Relaxed structures from a DFT study of a Si vacancy near the interface of HfO2/SiO2 on Si(001)

They can include metastable forms and reference structures, such as a clean host or a free molecule. Learned potentials proposed many of the starting structures, and made any amorphous part.

A periodic cell (H8Hf66O260Si243), relaxed in HSE06:
577
Lattice="10.8885 10.8885 0 -10.8885 10.8885 0 1.0762 -0.3654 37.9438" pbc="T T T"
O -2.575 8.106 0.207
O -8.044 13.611 0.158
O 2.854 13.614 0.151
O -2.573 19.002 0.21
Si -1.432 9.258 0.261
Si -6.865 14.732 0.29
Si 4.032 14.737 0.285
Si -1.428 20.152 0.263
Si 1.587 1.723 0.421
Si 1.999 7.048 0.371
Si -6.791 9.386 0.425
Si 4.099 9.386 0.419
Si 1.596 12.615 0.417
Si 2.003 17.938 0.371
Si -3.694 6.966 0.492
Si -3.689 17.861 0.495
Si -1.718 3.568 0.611
Si -3.388 12.678 0.58
Si 7.503 12.68 0.573
Si -1.717 14.457 0.619
Si 0.235 8.141 1.54
Si 0.24 19.032 1.542
Si -8.07 10.936 1.619
Si 2.826 10.941 1.615
Si 3.016 5.457 1.715
Si -5.262 8.185 1.741
Si 5.627 8.193 1.741
Si -2.412 10.895 1.712
Si 8.476 10.903 1.712
Si -5.225 13.663 1.659
Si 5.67 13.667 1.654
Si 3.025 16.346 1.713
Si -2.591 5.377 1.793
Si -2.584 16.272 1.797
Si 0.089 2.759 1.852
Si 0.099 13.647 1.85
Si -1.116 6.784 2.981
Si -9.371 9.53 2.996
Si 1.52 9.532 2.984
Si -3.864 9.561 3.039
Si 7.024 9.573 3.039
Si -6.63 12.261 2.973
Si 4.269 12.269 2.968
Si -1.107 17.682 2.988
Si 1.545 4.157 3.061
Si -6.551 6.795 3.124
Si 4.33 6.802 3.116
Si -3.973 14.995 3.15
Si 1.557 15.045 3.059
Si -1.119 1.294 3.191
Si -3.973 4.103 3.156
Si -1.108 12.175 3.181
Si -2.555 2.707 4.441
Si 0.191 5.485 4.429
Si -2.497 8.148 4.357
Si -7.985 8.184 4.377
Si 2.898 8.193 4.373
Si -5.271 10.905 4.369
Si 5.622 10.922 4.374
Si -7.978 13.623 4.364
Si -2.547 13.591 4.418
Si 2.928 13.627 4.365
Si 0.209 16.376 4.426
Si -2.492 19.055 4.356
Si -5.253 5.46 4.536
Si 5.63 5.468 4.521
Si -10.647 10.835 4.488
Si 0.252 10.83 4.483
Si 4.27 9.555 5.74
Si -1.161 14.976 5.747
Si 1.588 1.372 5.778
Si -1.173 4.094 5.774
Si 4.233 4.081 5.777
Si -3.84 6.826 5.806
Si 1.541 6.85 5.756
Si 7.044 6.839 5.781
Si -6.614 9.536 5.75
Si -1.161 9.481 5.767
Si 9.72 9.499 5.786
Si -3.917 12.243 5.752
Si 1.609 12.255 5.765
Si 6.965 12.251 5.785
Si 4.243 14.965 5.802
Si 1.56 17.729 5.771
Si 0.195 2.727 7.127
Si 2.877 5.471 7.096
Si -5.243 8.183 7.131
Si 5.646 8.204 7.103
Si -7.954 10.9 7.14
Si -2.537 10.864 7.072
Si 8.348 10.882 7.115
Si -5.266 13.611 7.098
Si 0.217 13.612 7.095
Si -2.506 16.336 7.127
Si 2.899 16.358 7.132
Si 0.196 19.048 7.146
Si -2.505 5.449 7.181
Si 0.191 8.16 7.156
Si 2.942 10.908 7.156
Si 5.617 13.613 7.151
Si 4.252 6.832 8.419
Si -1.16 12.219 8.4
Si -3.902 14.965 8.441
Si -1.187 1.36 8.475
Si -3.907 4.076 8.507
Si 1.543 4.123 8.472
Si -6.614 6.811 8.493
Si -1.149 6.82 8.549
Si -9.333 9.529 8.486
Si -3.869 9.543 8.48
Si 1.554 9.533 8.489
Si 7 9.542 8.495
Si -6.588 12.267 8.486
Si 4.291 12.264 8.542
Si 1.549 14.991 8.476
Si -1.16 17.693 8.502
Si 5.598 5.463 9.747
Si -2.53 13.554 9.74
Si 2.943 2.78 9.797
Si 2.932 8.176 9.836
Si -5.214 10.912 9.827
Si 0.152 10.876 9.816
Si 11.047 10.864 9.824
Si 0.194 16.336 9.849
Si -5.262 5.446 9.865
Si 0.215 5.453 9.892
Si -7.962 8.188 9.859
Si -2.535 8.197 9.885
Si 8.353 8.161 9.851
Si 5.674 10.901 9.883
Si 8.329 13.584 9.865
Si 2.919 13.67 9.858
Si 1.565 1.385 11.052
Si 6.929 6.78 11.133
Si 1.515 12.27 11.102
Si -1.226 14.925 11.093
Si -1.217 4.095 11.178
Si 4.317 4.132 11.187
Si -3.919 6.825 11.213
Si 1.606 6.823 11.237
Si 4.323 9.512 11.196
Si 9.678 9.529 11.244
Si -6.541 9.551 11.181
Si -3.848 12.255 11.198
Si 1.549 17.707 11.208
Si -1.198 9.574 11.273
Si 7.011 12.225 11.311
Si 4.29 14.999 11.281
Si 0.17 2.669 12.396
Si -7.877 11.032 12.39
Si 2.931 10.955 12.403
Si 0.113 13.572 12.447
Si -2.783 16.095 12.385
Si -5.003 13.832 12.482
Si -2.57 5.467 12.561
Si 3.021 5.504 12.61
Si 5.659 8.126 12.593
Si -5.219 8.2 12.622
Si 0.206 8.185 12.563
Si 2.938 16.427 12.61
Si 0.127 19.01 12.56
Si 8.32 10.808 12.721
Si -2.583 10.914 12.695
Si 5.651 13.612 12.664
Si 1.532 4.055 13.671
Si -9.254 9.613 13.683
Si 1.486 14.965 13.708
Si 1.619 9.613 13.763
Si -1.391 17.554 13.801
Si -1.177 6.828 13.908
Si 4.246 12.187 13.924
Si 9.782 12.233 13.889
Si -6.464 12.365 13.852
Si -6.661 6.964 14.046
Si -1.297 12.415 13.976
Si 6.989 15.023 14.018
Si 4.444 6.763 14.094
Si 6.969 9.376 14.14
Si -3.9 9.513 14.13
Si 2.681 2.557 15.004
Si 0.041 5.194 15.03
Si 2.586 13.422 15.048
Si -0.037 16.12 15.022
Si 0.58 0.233 15.093
Si -2.169 2.98 15.16
Si 3.293 8.702 15.2
Si -7.644 8.848 15.188
Si 5.082 10.361 15.199
Si -5.801 10.488 15.177
Si 0.454 11.147 15.165
O -3.662 15.26 15.165
Si -5.055 5.794 15.3
Si -2.399 14.167 15.311
Si 6.359 5.785 15.418
Si 8.022 7.584 15.425
Si -2.66 7.869 15.447
O 1.679 1.367 15.506
O -1.047 4.092 15.628
O 1.496 12.329 15.577
O -3.846 6.795 15.741
O -1.084 15.045 15.729
H 0.714 16.881 16.047
H 0.822 5.819 16.119
O 3.071 3.367 16.359
O 3.044 14.216 16.388
O 8.188 13.087 16.494
O -2.818 13.2 16.547
O 0.276 21.229 16.502
O 0.302 10.287 16.56
H 5.378 10.773 16.601
H -5.519 10.891 16.585
O 2.484 8.661 16.663
O 5.118 16.314 16.716
O 2.444 19.623 16.651
O 5.518 5.602 16.81
O -1.989 8.111 16.937
O -2.174 18.743 16.927
Si 1.285 9.386 17.508
Si 1.218 20.326 17.479
Si 2.616 3.463 17.905
Si 2.599 14.273 17.941
O 6.495 14.456 17.864
O 1.089 4.044 18.042
O -0.85 5.946 17.981
Si 7.878 13.624 17.987
O -0.811 16.799 18.038
Si -3.037 13.627 18.09
O -4.426 14.45 18.137
O 1.084 14.879 18.078
Si 5.326 15.542 18.109
O 0.212 19.217 18.1
Si 5.388 4.757 18.175
Si -1.102 7.533 18.178
O 0.332 8.276 18.194
Si -1.167 18.369 18.16
O -1.647 3.501 18.459
O 3.844 4.363 18.51
O -1.647 14.361 18.538
O 2.7 1.997 18.57
Si -0.375 4.526 18.622
O -8.995 10.342 18.644
O 2.674 12.792 18.555
O 3.843 15.089 18.611
O 1.974 10.273 18.673
Si -0.361 15.376 18.676
O -3.379 12.338 18.962
O 7.469 12.424 18.965
O -4.939 5.564 19.294
O 5.931 5.676 19.385
Si -8.828 11.723 19.485
Si 2.07 11.656 19.512
O -1.86 7.775 19.621
O -1.893 18.637 19.619
O 0.571 1.359 19.884
O 0.567 12.162 19.887
O -4.208 10.061 19.987
O 6.687 10.095 19.971
O -0.167 4.745 20.198
Si 7.55 11.458 20.244
O -0.138 15.608 20.247
Si -3.335 11.412 20.268
O 9.148 11.178 20.422
O -1.744 11.13 20.482
Si -4.503 5.191 20.809
O -7.96 11.511 20.826
O 2.935 11.492 20.86
Si -4.499 16.102 20.867
Si -0.486 1.067 21.043
O -3.061 4.539 21.088
Si -0.482 11.925 21.066
O -3.06 15.436 21.109
Si -1.684 8.003 21.22
Si -1.689 18.882 21.215
Hf -4.889 8.796 21.313
Hf 6.015 8.816 21.297
O 5.279 15.06 21.446
O -4.508 6.665 21.505
O -5.604 15.058 21.462
O 6.384 6.676 21.582
O -0.521 8.952 21.625
O -3.808 12.096 21.641
O 7.093 12.108 21.64
O -0.522 19.841 21.59
O 3.263 5.78 21.68
O 3.25 16.663 21.678
Hf -1.164 4.487 21.815
Hf -1.167 15.364 21.845
O -0.853 2.435 21.905
O -6.739 8.242 21.874
O 4.174 8.246 21.896
O -0.847 13.307 21.908
O -3.028 8.565 22.046
O 7.865 8.58 22.042
O -1.569 6.586 22.059
O -1.57 17.476 22.074
O 2.851 3.172 22.169
Si 3.889 4.388 22.21
O 1.576 7.726 22.153
O 2.851 14.055 22.18
Si 3.888 15.273 22.204
O 1.559 18.606 22.153
O 0.167 0.297 22.314
O 0.187 11.182 22.341
Si 3.034 7.209 22.381
Si 3.019 18.093 22.375
O -5.478 10.273 22.579
O 5.437 10.267 22.579
Hf -7.754 11.943 22.745
Hf 3.134 11.943 22.775
O 0.395 4.825 23.148
Hf 0.713 9.25 23.134
Hf 0.699 20.14 23.117
O 0.392 15.711 23.167
Hf -3.303 6.649 23.326
O -8.292 9.984 23.267
O 2.61 9.976 23.286
Hf -3.298 17.547 23.36
Hf -4.31 11.749 23.528
Hf 6.588 11.754 23.526
O -6.004 12.831 23.568
O 4.893 12.834 23.572
O 1.593 1.834 23.715
O 1.592 12.727 23.736
O -4.413 5.027 23.831
O -4.41 15.914 23.843
Hf -0.446 1.561 23.941
O 3.842 4.612 23.863
O -2.028 4.883 23.945
O 3.844 15.506 23.858
O -5.005 7.628 24.038
Hf -0.445 12.447 23.958
O -2.477 12.891 24.011
O 8.412 12.888 24.009
O -2.028 15.779 23.966
O 3.353 18.121 24.047
O 3.36 7.226 24.053
O 5.892 7.627 24.09
Hf -6.448 9.218 24.132
Hf 4.458 9.209 24.134
Hf 1.843 3.844 24.179
Hf 1.849 14.735 24.189
Hf -0.459 6.048 24.732
O 0.582 7.842 24.664
O -0.245 10.626 24.738
O 10.642 10.628 24.724
Hf -0.455 16.942 24.747
O 0.586 18.736 24.659
O -2.155 7.455 24.784
O -2.141 18.359 24.806
O -4.664 10.168 24.894
O 6.228 10.177 24.899
Hf 5.047 5.93 25.005
Hf -3.386 14.511 25.028
Hf 7.505 14.514 25.018
Hf 5.047 16.827 24.993
O -7.171 11.222 25.075
O 3.718 11.236 25.076
O 0.119 3.076 25.256
O 0.119 13.966 25.269
O 1.378 5.497 25.46
O -4.317 12.58 25.526
O 6.578 12.586 25.529
O 1.382 16.389 25.469
Hf -6.356 13.088 25.7
Hf 4.541 13.093 25.708
O 2.712 3.02 25.895
O 2.719 13.911 25.903
O -5.304 14.905 25.944
O 5.59 14.915 25.936
Hf 2.161 7.33 26.016
O -7.175 8.788 26.033
O 3.711 8.791 26.031
Hf 2.163 18.223 26.015
O -4.189 6.289 26.332
O 6.709 6.276 26.342
O 3.757 6.041 26.518
O -2.277 9.78 26.523
O 8.616 9.785 26.531
O 3.761 16.931 26.512
O -1.098 6.012 26.608
O -1.094 16.897 26.622
Hf -2.583 7.595 26.784
Hf 8.307 7.596 26.8
Hf -0.357 10.44 26.793
Hf 10.536 10.448 26.785
Hf -4.058 10.658 26.756
Hf 6.834 10.66 26.759
O 1.462 0.788 26.858
O -2.899 3.772 26.914
O 1.286 9.134 26.877
Hf -7.864 10.485 26.919
Hf 3.024 10.486 26.916
O 1.46 11.674 26.863
O -2.901 14.652 26.923
O 1.283 20.023 26.876
O -0.954 1.474 27.047
O -0.957 12.355 27.049
Hf 0.939 2.726 27.162
Hf 0.939 13.611 27.169
O -6.198 11.809 27.351
O 4.696 11.805 27.352
O -4.381 8.841 27.567
O 6.511 8.839 27.568
Hf -4.377 4.934 27.898
Hf -4.374 15.819 27.912
O -0.909 7.948 28.021
O -0.915 18.831 28.037
O 1.944 6.914 28.071
O 1.949 17.806 28.071
O -0.499 3.929 28.204
O -3.629 12.04 28.185
O 7.263 12.044 28.186
O -0.501 14.81 28.212
O 2.243 3.797 28.323
O 2.24 14.688 28.327
Hf -2.014 13.394 28.388
Hf 8.875 13.402 28.383
Hf 3.382 5.48 28.5
O -2.86 6.188 28.546
O -5.98 14.59 28.488
O 4.91 14.586 28.472
Hf 3.382 16.37 28.497
O -2.86 17.071 28.561
Hf -0.929 5.872 28.747
Hf -0.928 16.753 28.759
O -5.669 6.413 28.85
O 5.219 6.415 28.853
O -8.115 9.73 28.88
O 2.776 9.73 28.879
O -0.264 10.339 28.873
O 10.626 10.341 28.865
Hf 0.836 8.523 28.979
Hf 0.833 19.41 28.979
Hf -5.295 12.782 29.206
Hf 5.595 12.785 29.203
O 0.922 1.88 29.361
Hf -5.12 8.351 29.395
Hf 5.768 8.352 29.396
O 0.923 12.767 29.364
O -3.589 14.361 29.418
O 7.299 14.368 29.412
O -5.485 10.502 29.653
O 5.405 10.501 29.653
O -7.16 12.41 29.904
O 3.73 12.412 29.902
O 0.178 6.948 30.113
O 0.185 17.832 30.117
Hf 2.355 2.983 30.206
Hf 2.356 13.873 30.208
O -1.62 12.766 30.275
O 9.268 12.77 30.269
O 2.89 5.118 30.381
O -3.51 8.23 30.38
O 7.377 8.229 30.38
O 2.898 16.006 30.38
Hf -7.279 10.382 30.53
Hf 3.61 10.383 30.529
Hf 0.005 11.383 30.587
Hf 10.892 11.384 30.582
O -1.344 4.654 30.764
O -1.345 15.542 30.768
O -6.47 8.5 30.903
O 4.417 8.5 30.904
O 0.906 9.368 30.886
O 0.9 20.257 30.884
O 5.855 13.391 31.246
O -5.033 13.386 31.251
Hf -2.96 14.136 31.407
Hf 7.929 14.139 31.401
O 1.942 0.855 31.606
O 1.945 11.745 31.608
O 1.066 3.694 31.671
O 1.067 14.585 31.671
Si -3.172 8.417 31.945
Si 7.717 8.416 31.945
Si -0.302 4.502 31.977
Si -0.302 15.392 31.981
O 3.514 3.398 32.063
O -3.816 4.93 32.091
Hf 0.275 7.871 32.141
O 3.513 14.285 32.065
O -3.815 15.815 32.097
Hf 0.276 18.76 32.142
O -1.713 7.852 32.196
O -1.713 18.741 32.195
O 2.403 7.222 32.262
O -3.417 9.959 32.332
O 7.47 9.959 32.329
O -1.005 10.991 32.282
O 9.881 10.994 32.276
O 2.404 18.112 32.261
Hf 2.52 5.196 32.463
Si -6.061 13.49 32.516
Si 4.83 13.492 32.514
Hf 2.522 16.087 32.462
O 0.358 5.82 32.617
O -3.066 12.603 32.641
O 7.82 12.604 32.634
O 0.358 16.71 32.622
O -7.68 9.848 32.704
O 3.211 9.849 32.705
O -4.375 7.597 32.761
O 6.514 7.596 32.762
Si -2.471 11.143 32.934
Si 8.415 11.145 32.929
O -6.645 12.013 32.881
O 4.249 12.014 32.879
O 4.736 5.963 32.953
Hf -6.827 7.965 32.965
Hf 4.06 7.964 32.965
Si -8.153 11.368 32.997
Si 2.74 11.37 32.997
O 4.735 16.851 32.951
O -1.107 3.599 33.092
Si -4.506 5.948 33.099
Si 6.384 5.948 33.102
O -1.105 14.486 33.095
O 0.293 8.716 33.935
O -5.464 14.195 33.858
O 5.429 14.198 33.854
O 0.294 19.607 33.935
O 1.914 0.785 34.315
O 1.918 11.677 34.314
O 2.443 5.218 34.422
O 2.444 16.108 34.422
O -3.701 5.844 34.512
O -3.7 16.736 34.517
O -2.619 10.963 34.557
O 8.267 10.964 34.551
Si -0.9 3.439 34.749
O 3.419 7.632 34.821
Si -0.899 14.328 34.753
O 3.422 18.52 34.821
O 0.622 2.883 35.099
O 0.624 13.774 35.101
O 3.483 2.52 35.343
O -1.261 4.908 35.303
O -1.629 7.458 35.252
O -2.091 13.395 35.272
O 3.486 13.415 35.34
O 8.796 13.395 35.269
O -1.26 15.798 35.306
O -1.627 18.348 35.254
Si 2.447 6.469 35.441
Si -0.138 8.137 35.366
Si -5.782 13.673 35.384
Si 5.109 13.677 35.38
Si 2.449 17.358 35.441
Si -0.135 19.027 35.368
Si 1.952 1.946 35.455
Si -2.408 6.059 35.482
O -4.686 12.458 35.522
O 6.202 12.459 35.519
Si 1.956 12.838 35.454
Si -2.406 16.95 35.486
Si -3.074 12.134 35.569
Si 7.813 12.134 35.565
O 0.94 6.992 35.73
O 0.943 17.883 35.731
O -0.094 9.213 36.612
O -5.462 14.673 36.632
O 5.432 14.678 36.627
O -0.09 20.104 36.613
O 1.863 1.248 36.913
O 2.867 5.902 36.905
O 1.87 12.138 36.911
O 2.867 16.79 36.906
O -3.038 5.999 36.976
O -3.034 16.891 36.981
H 5.818 9.59 37.149
O -2.744 11.68 37.072
O 8.143 11.677 37.067
H -0.161 3.629 37.227
H -5.066 9.596 37.161
H -0.166 14.51 37.23
O -6.799 7.892 37.894
O 4.086 7.893 37.899
